We ran DFT (PBEsol) on the (110) AuCu I surface (film thickness 8.0 Å) and found that its mean NN distance is 2.642 Å, its slab thickness between the outermost nuclei is 6.001 Å and its shortest nearest-neighbor distance is 2.626 Å.

When a neutral Ta vacancy in Li2TaNbO6 (R3) (40-atom cell, from the pure elements) is calculated with MACE-MPA-0 (machine-learned potential), the energy of formation is 17.28 eV.

We ran r2SCAN meta-GGA on a (11-20) slab of nickeline (nickel arsenide) (film thickness 5.4 Å) and found that its electron work function is 4.93 eV.

When KNa3Ta2Nb2O12 (P-4m2) is calculated with LAK (remark: doubtful: it includes the strain energy of another functional's geometry), the ΔH_mix relative to K2TaNbO6 (Fm-3m) and Na2TaNbO6 (Fm-3m) is 0.216 meV per atom.

When substitutional Nb on the Ta site in HfTaSi (Fmmm, orthorhombic) (doped with 25% niobium) is calculated with DFT (PBEsol), the density of electronic states g(E) within roughly 0.4 eV on either side of the Fermi level is 0.526 states/eV per atom.

We ran DFT (PBE) on a neutral Bi vacancy in CuBiOTe (P4/nmm, tetragonal) (periodic cell with 32 atoms) and found that its mean outward relaxation of the nearest neighbours around the defect is 0.205 Å and its maximum displacement of a host atom from its unrelaxed position is 0.206 Å.

We ran r2SCAN meta-GGA on ScZr3Si4 (Imm2, orthorhombic) and found that its density of electronic states g(E) within roughly 0.4 eV on either side of the Fermi level is 0.369 states/eV per atom.

When substitutional Sb on the Ge site in Pd2GeSi (P4mm, tetragonal) (1 out of 8) is calculated with DFT (PBE), the density of electronic states g(E) within roughly 0.4 eV on either side of the Fermi level is 0.292 states/eV per atom.

We ran r2SCAN meta-GGA on a 2D slab of NiClBr (R3m, rhombohedral) (1L) (remark: doubtful: it includes the strain energy of another functional's geometry) and found that its formation energy from the elements is -0.91 eV per atom.

We ran r2SCAN+SOC on Ga2SbBi (R3m) (remark: doubtful) and found that its density of electronic states g(E) within roughly 0.4 eV on either side of the Fermi level is 0.075 states/eV per atom.

When a sheet of BiSbTe3 (R3m) (3 layers) is calculated with PBE+D3(BJ), the energy of cleavage is 0.47 J m⁻².

When the (100) orthorhombic iridium monosilicide surface (film thickness 5.5 Å) is calculated with DFT (PBEsol), the mean NN distance is 2.357 Å, the slab thickness between the outermost nuclei is 4.631 Å and the shortest nearest-neighbor distance is 2.349 Å.

When MoSi2C3 (P3m1) is calculated with r2SCAN meta-GGA, the density of electronic states g(E) within roughly 0.4 eV on either side of the Fermi level is 0.260 states/eV per atom.

We ran r2SCAN+SOC on substitutional Sn on the Sb site in breithauptite (nickel antimonide) (1 out of 16) (remark: doubtful: it includes the strain energy of another functional's geometry) and found that its ΔE_sub is -0.04 eV.

When a neutral Nb vacancy in NbOI2 (P1) (32-atom cell) is calculated with r2SCAN0, the calculated E_gap (HOMO-LUMO) is 2.044 eV, the total magnetic moment per cell is 1 μB and the highest spin magnetic moment among all atomic sites is 0.537 μB.

We ran B3LYP on Al4AsP3 (P-43m) (remark: doubtful: it includes the strain energy of another functional's geometry) and found that its ΔH_mix relative to AlAs (F-43m) and AlP (F-43m) is 6.449 meV per atom.

When a neutral Sn-on-Ge antisite (site 3 of 7) in SnGe7 (P3m1) (32-atom cell, Sn-rich) is calculated with DFT (PBEsol) (remark: doubtful), the energy of formation is 0.23 eV.

We ran r2SCAN meta-GGA on a neutral Ga-on-As antisite in zinc-blende GaAs (F-43m) (32-atom cell, Ga-rich) (remark: doubtful) and found that its energy of formation is 1.51 eV.

When a neutral Sb vacancy (next to 1 Cd and 3 Sn) in CdSnSb2 (R3m, rhombohedral) (periodic cell with 28 atoms) is calculated with DFT (PBEsol), the density of electronic states g(E) within roughly 0.4 eV on either side of the Fermi level is 0.346 states/eV per atom.

When a 2D slab of Sb2SSeTe (R3m, rhombohedral) (2-layer slab) is calculated with r2SCAN+D3(BJ) (remark: doubtful), the E_vac − E_VBM is 5.24 eV.

We ran DFT (PBEsol) on the (010) surface of Y2Al2GeSi (Amm2) (8.0 Å film) and found that its electron work function is 3.62 eV.

When B2 MnPd (Pm-3m, cubic) is calculated with r2SCAN meta-GGA (remark: not the ground state), the density of electronic states g(E) within roughly 0.2 eV on either side of the Fermi level is 0.495 states/eV per atom, the spin polarisation near the Fermi level is -46.82 % and the highest spin magnetic moment among all atomic sites is 4.101 μB. Experiment gives MnPd (CuAuI type, P4/mmm) an ordered moment of 4.4 μB (for Mn, 298 K, neutron diffraction).

We ran PET-OMat-S (machine-learned potential) on a neutral B vacancy in calcite-type gallium borate (R-3c, rhombohedral) (40-atom host supercell, chemical potentials taken from the elemental phases) and found that its energy of formation is 10.21 eV.

We ran DFT (PBE) on a neutral O vacancy (next to 4 Zn) in MgZn2O3 (P63mc, hexagonal) (periodic cell with 36 atoms) and found that its mean outward relaxation of the nearest neighbours around the defect is -0.210 Å and its maximum displacement of a host atom from its unrelaxed position is 0.279 Å.

When a 2D slab of GeSb2STe3 (R3m, rhombohedral) (2-layer slab) is calculated with DFT-LDA (remark: doubtful: the gap is so narrow that the bands may be crossed or inverted), the calculated minimum direct energy gap is 0.187 eV.

When SnPtS2Se2 (P3m1, trigonal) is calculated with r2SCAN+D3(BJ), the lattice constant a is 3.681 Å and the unit-cell parameter c is 11.49 Å.

When a neutral Cd antisite on the Pb site in PbCdI4 (P3m1, trigonal) (24-atom host supercell, chemical potentials taken from the elemental phases) is calculated with revPBE+D3(BJ), the energy of formation is 0.28 eV.

When the (010) Zr3CN2 surface (Immm, orthorhombic) (film thickness 9.2 Å) is calculated with PET-OMat-S (machine-learned potential), the surface energy per unit area is 1.22 J m⁻².

When Cd substituting for Pb in Ca2Au2Pb (P4/mbm) (1 in 6) is calculated with DFT (PBE) (remark: doubtful: it includes the strain energy of another functional's geometry), the ΔE_sub is 0.07 eV.

We ran r2SCAN meta-GGA on SrZnNF (P4/nmm) and found that its calculated minimum direct energy gap is 1.850 eV.

When CrFeS2 (P-3m1, trigonal) is calculated with DFT (PBE), the lattice constant a is 3.478 Å, the unit-cell parameter c is 5.643 Å, the D_calc is 4.831 g/cm^3, the mean NN distance is 2.441 Å and the mean bond length at the Cr site for 6-fold coordination is 2.428 Å.

We ran DFT (PBE) on the (100) Pb5S3Se2 surface (Imm2, orthorhombic) (film thickness 4.3 Å) and found that its conduction band minimum below the vacuum level is 3.08 eV.